DFT results

compound	case	method	remark	surface-normal component of the infrared intensity per cell [km/mol]
α-cristobalite SiO2(101) surface with 4.9 single silanol groups per nm²	band of the symmetric Hf-O stretch of OH bonded to two Hf (mixed with the Hf-O stretch of O bonded to two Hf; one mode per cell) at the reacting site after the step Hf-O-H* + Hf(NMe2)4 → Hf-O-Hf(NMe2)3* + HNMe2 (earlier: HfCl4 binds at O-H and loses Cl as HCl, then H2O replaces the grafted group's Cl with OH, releasing HCl (three times)), 1.6 nm² cell	rev-vdW-DF2	not checked against measurements; the product may have lower forms; less sure, as it couples to atoms that were held	19